Simulation summary

Within LAK, rock-salt TiN (Fm-3m) (+2% biaxial strain in the (111) plane) is found to have a DOS within ~0.2 eV of E$_{F}$ of 0.445 states/eV per atom, an average Fermi velocity of 6.754 10⁵ m/s, a ΔE vs. the undeformed cell of 14.53 meV per atom and an average in-plane stress (tensile positive) of 10.98 GPa.